DFT results

According to revPBE, a sheet of Hf3Se2S4 (remark: doubtful: it includes the strain energy of another functional's geometry) has an alloy formation energy referenced to the corresponding HfSe2 and HfS2 sheets of -0.200 meV/atom.
According to DFT (PBE), a free-standing 2D crystal of Hf4Se3S5 (remark: doubtful: it includes the strain energy of another functional's geometry) has an alloy formation energy referenced to the corresponding HfSe2 and HfS2 sheets of 1.087 meV/atom.